HSE06@PBE run on B1 sodium iodide, Li_Na, substituted fraction x = 1/16 finished: calculated widest gap near the Fermi level = 4.648 eV, calculated gap between filled and empty levels = 4.648 eV [observed: undoped NaI (rock salt, Fm-3m): band gap = 5.9 eV (mostly low-temperature values)]
DFT-HSE06 run on Cu2WP2Cl2, 2D sheet finished: calculated widest gap near the Fermi level = 1.582 eV, calculated gap between filled and empty levels = 1.582 eV
DFT-HSE06 run on CuPt-ordered In0.5Ga0.5As finished: calculated widest gap near the Fermi level = 0.619 eV, calculated gap between filled and empty levels = 0.619 eV [observed: In0.5Ga0.5As (alloy, F-43m): band gap = 0.72 eV (polycrystal, 300 K, direct, n = 5e16 to 2.5e18 cm-3, photoconductivity)]
DFT-PBEsol run on ordered Al0.25Ga0.75N [#156], neutral V_N (site 3 of 4), 32 atoms per supercell finished: calculated widest gap near the Fermi level = 1.834 eV, calculated gap between filled and empty levels = 0.000 eV [observed: Al0.25Ga0.75N (alloy): optical gap = 4.2 eV (film, nanostructure, 10 K, approximate absorption edge, waveguide layer in GaN quantum dot heterostructure, photoluminescence excitation)]
DFT-HSE06 run on ordered Ge2.5Si0.5N4 [#82], Bi_Ge (site 2 of 2), dopant: Bi, 20% finished: calculated widest gap near the Fermi level = 0.753 eV, calculated gap between filled and empty levels = 0.000 eV
DFT-HSE06 run on RbScO2 [#194], Pb_Sc, -4.5% biaxial strain in the (0001) plane, 1/8 doping finished: calculated widest gap near the Fermi level = 1.891 eV, calculated gap between filled and empty levels = 0.000 eV
DFT-PBEsol run on rock-salt ZnO [Fm-3m], H substituting for O, 6.25% H finished: calculated widest gap near the Fermi level = 1.586 eV, calculated gap between filled and empty levels = 0.000 eV [observed: undoped ZnO (hexagonal (C6v)): band gap = 3.44 eV (single crystal, direct)]
DFT-r2SCAN run on ordered Sc0.75In0.25N [#13], Ca_Sc (site 3 of 3), dopant: Ca, 16.7% finished: calculated widest gap near the Fermi level = 1.660 eV, calculated gap between filled and empty levels = 0.000 eV
DFT-HSE06 run on InGa3Se4, Zn substituting for In in a sheet, 1 in 4 finished: calculated widest gap near the Fermi level = 1.501 eV, calculated gap between filled and empty levels = 0.780 eV, net spin moment of the cell = 1 μB, largest spin moment on one atom = 0.173 μB
HSE06@PBE run on ordered SnS1.75Se0.25 [#160] finished: calculated widest gap near the Fermi level = 1.672 eV, calculated gap between filled and empty levels = 1.672 eV
PBE0@PBE run on ordered SnS1.5Se0.5 [#156], neutral V_S (site 1 of 3), 24 atoms per supercell finished: calculated widest gap near the Fermi level = 1.716 eV, calculated gap between filled and empty levels = 1.716 eV
HSE06@PBE run on chalcopyrite lithium indium selenide, neutral V_Se, 32 atoms per supercell finished: calculated widest gap near the Fermi level = 2.439 eV, calculated gap between filled and empty levels = 2.439 eV [observed: undoped LiInSe2 (Pna21): band gap = 2.83 eV (298 K)]
DFT-HSE06 run on Al4As3Bi [#156] finished: calculated widest gap near the Fermi level = 0.508 eV, calculated gap between filled and empty levels = 0.508 eV
DFT-PBEsol run on InGaAlN3 [#156], neutral In_Ga, biaxially strained by -1.5% in the (0001) plane (ordered-cell indices), supercell of 24 atoms finished: calculated widest gap near the Fermi level = 0.634 eV, calculated gap between filled and empty levels = 0.634 eV
PBE+D3(BJ) run on ordered InSe0.5S0.5 [#186] finished: calculated widest gap near the Fermi level = 0.583 eV, calculated gap between filled and empty levels = 0.583 eV
mBJ run on TlGaPAs [R3m], neutral H interstitial, 28-atom cell finished: calculated widest gap near the Fermi level = 0.393 eV, calculated gap between filled and empty levels = 0.000 eV
DFT-HSE06 run on HfSi7C8 [#6], neutral Si_C (site 2 of 8), 32 atoms per supercell finished: calculated widest gap near the Fermi level = 1.367 eV, calculated gap between filled and empty levels = 1.367 eV
HSE06@PBE run on K2SnCl6 [P21/c] finished: calculated widest gap near the Fermi level = 4.265 eV, calculated gap between filled and empty levels = 4.265 eV
HSE06@PBE run on Sn2GeSiO8 [#5] finished: calculated widest gap near the Fermi level = 4.409 eV, calculated gap between filled and empty levels = 4.409 eV
DFT-r2SCAN run on B2PN [#115], O_N, substituted fraction x = 1/8 (remark: doubtful) finished: calculated widest gap near the Fermi level = 0.306 eV
HSEsol run on ordered AlTe0.5Se0.5 [#186], As_Se, substituted fraction x = 1/8 finished: calculated widest gap near the Fermi level = 0.849 eV, calculated gap between filled and empty levels = 0.000 eV
DFT-r2SCAN run on BeBr2 [Ibam], neutral Be interstitial, 30-atom cell finished: calculated widest gap near the Fermi level = 4.110 eV, calculated gap between filled and empty levels = 4.110 eV
r2SCAN+rVV10 run on CaZnO2 [#115], Sn_Zn, substituted fraction x = 1/8 finished: calculated widest gap near the Fermi level = 0.543 eV, calculated gap between filled and empty levels = 0.543 eV
DFT-PBE run on Ge2SiN4 [#11], neutral Si_Ge (site 1 of 2), 28 atoms per supercell finished: calculated widest gap near the Fermi level = 2.696 eV, calculated gap between filled and empty levels = 2.696 eV